DFT results

Crystal  Space group  Theory  Result
half-Heusler YAuSn  F-43m  r2SCAN  K0 89 GPa
AgAu₂Al₃O₆  #12  r2SCAN  K0 187 GPa
Cs₂Rb₂Hf₅O₁₂  #147  r²SCAN+rVV10  formation energy per atom -3.18 eV atom⁻¹
(001)-oriented CuV₂O₆ surface  #2  r²SCAN+U  specific surface energy 0.14 J/m^2